Computed values

- F at the coherent twin boundary of a Σ3 (111)[1$\bar{1}$0] symmetric tilt bicrystal of fcc Cu, solute coverage 1.51 atoms/nm²: PBEsol (remark: the same calculation in r2SCAN missed its lab check; the solute's site lies off the boundary plane) segregation energy from its most stable site in bulk Cu (negative if bound) (most stable site) 0.00 eV
- dissociative electron attachment to gas-phase TiClI yielding I⁻ and TiCl: r2SCAN-D4//ωB97X-D3(BJ) (remark: not checked against measurements) thermochemical threshold energy at 0 K 0.56 eV
- polar orthorhombic (Pca21) HfO2 with V on 6.25% of the cation sites and N on 3.12% of the anion sites, stress-free, one quasi-random Hf30V2O62N2 cell, single domain, axis 1 the long one and 3 along the polarization as counted from fluorite: LDA (remark: not checked against measurements) piezoelectric constant d33 -3.0 pm/V, piezoelectric constant d31 -4.8 pm/V, piezoelectric constant d32 -2.3 pm/V, piezoelectric constant d15 -5.2 pm/V, piezoelectric constant d24 7.1 pm/V, piezoelectric constant d33,f of a clamped film (along c) -5.07 pm/V
- cubic Al$_{3}$Sc (Pm$\bar{3}$m, No. 221), V_Sc–S complex, S coordination: 4 Al + 1 Sc: r2SCAN+rVV10 on rescaled r2SCAN geometries (remark: not checked against measurements) binding energy of interstitial S to the vacancy (positive if they attract, without zero-point energy) 1.83 eV, binding energy of interstitial S to the vacancy (positive if they attract, with zero-point energy from r2SCAN) 1.82 eV
- interstitial H near the interface of SiO2 on Si(001) under 1.5% biaxial tension, 5.5 Å inside a-SiO$_{2}$ from interface 1, coordinated by 1 O (q = +1) or 1 Si (q = -1): HISS (remark: one site in one model; a metastable level in HSE06; the same calculation in HSE06 missed its lab check) transition level above valence band of Si (0/-1) 0.28 eV
- SiH$_{2}$Cl$_{2}$ adsorbed on a freestanding MoS$_{2}$ monolayer with one S vacancy per 16 top-layer S sites, not dissociated, surface concentration 0.72E14 cm-2: r2SCAN+rVV10 deformation energy of the surface 0.00 eV, deformation energy of the adsorbate 0.00 eV, interaction energy of the deformed adsorbate and surface -0.37 eV, nonlocal dispersion term of the adsorption energy -0.27 eV, zero-point energy change on adsorption 0.01 eV, highest harmonic wavenumber of the adsorbate 2277 cm-1
- Mg/Nb co-substituted GaN in the layered hexagonal phase, kept flat, with cation-site fractions of 33.3% and 16.7%, respectively, fully relaxed, single Ga$_{24}$Mg$_{16}$Nb$_{8}$N$_{48}$ SQS: LDA (remark: not checked against measurements) energy relative to the wurtzite phase 94.6 meV per formula unit
- amorphous Ga-Zn-O with Ga:Zn = 1:1, Zn atom (with a share of the trapped electrons; neighbours O at 2.02, 2.03 and 2.47 Å; nearest metal Zn at 2.41 Å; 2.78 Å from the defect) at interstitial H (charge -1; as a hydroxyl; nearest metals Ga at 2.5 Å, Ga at 2.5 Å, Zn at 2.5 Å, Zn at 2.6 Å and Zn at 2.8 Å): r2SCAN (remark: not checked against measurements; a learned potential made the glass; metals trap two of the electrons, and in HSE06 such forms are almost never as stable as charge +1; without the cell's charged background, about 0.2 eV higher per unit of positive charge; with the core hole its sign may differ) initial-state Zn 1s binding-energy shift (relative to its element's mean in the defect-free film) 0.64 eV, initial-state Zn 1s binding-energy shift (relative to the same atom without the defect) 0.03 eV